methyl-functionalized amorphous SiO₂ (model of SiOCH) with 2.8 Si-CH₃/nm² and 1.4 OH/nm², reaction O-H* + BuCCH → O-(BuCCH·H)* (BuCCH = 1-hexyne), 1.45 nm² cell by ωB97M-V//r2SCAN+rVV10 (remark: r2SCAN+rVV10 missed its lab check on barriers; one patch of a glass that a learned potential made; the slab may have a lower form) → activation barrier from the adsorbed state 2.28 eV, transition-state energy referenced to the reactants at infinite separation 1.46 eV
otherwise H-covered Si(110), reaction GeH2(g) → GeH2* (addition to dangling bonds; the Ge atom bridges the two sites) at two bonded surface atoms (bare Si and bare Si), 1.25 nm² cell by r2SCAN+rVV10 (remark: this method missed its lab check on barriers; no saddle was found) → E_a from the start of the path 0.00 eV